Computed values

crystal & space group & theory & remark & energy of mixing from RuAl and RuGe in the Pm-3m structure [meV/atom] \\
\hline
AlRu2Ge & P4/mmm & DFT (LDA) & doubtful: the cell and its end members may not have kept one structure & -36.51 \\